First-principles data

Formula; Symmetry; Theory; Electron effective mass m* [m_e]
AuPuBr6; C2/m; r2SCAN+rVV10; 4.30